Compound	System	Functional	Remark	Result
interstitial H near the interface of orthorhombic Hf0.5Zr0.5O2(100) on amorphous SiO2	1.8 Å into the amorphous SiO2 from interface 1, bonded to 1 O at charge +1, bonded to 1 Si at charge -1	r²SCAN	one site in one model; a metastable level in HSE06; the H stays a proton, with its electrons on the stack's own atoms; the same calculation in HSE06 missed its lab check	(+1/0) charge transition level above the VBM of orthorhombic Hf₀.₅Zr₀.₅O₂ 4.25 eV; (0/-1) charge transition level above the VBM of orthorhombic Hf₀.₅Zr₀.₅O₂ 1.43 eV
interstitial O near the interface of orthorhombic Hf0.5Zr0.5O2(100) on amorphous Al2O3	0.6 Å into the orthorhombic Hf0.5Zr0.5O2 from interface 1, bonded to 1 Al + 1 Hf + 1 O + 1 Zr at charge +2, bonded to 1 Al + 1 Hf + 1 Zr at charge -2	HSE	one site in one model; a metastable level; the defect moves or rebonds away from this site; this method missed its lab check	(+2/+1) charge transition level above the VBM of orthorhombic Hf₀.₅Zr₀.₅O₂ 1.57 eV; (+2/+1) defect level below EC of o-Hf₀.₅Zr₀.₅O₂ 3.99 eV; trap energy ET − EV for the +2/+1 transition, with respect to the a-Al₂O₃ valence band 1.25 eV; trap level (+2/+1) below EC of a-Al₂O₃ 4.19 eV; (0/-1) charge transition level above the VBM of orthorhombic Hf₀.₅Zr₀.₅O₂ 2.85 eV; (0/-1) defect level below EC of o-Hf₀.₅Zr₀.₅O₂ 2.72 eV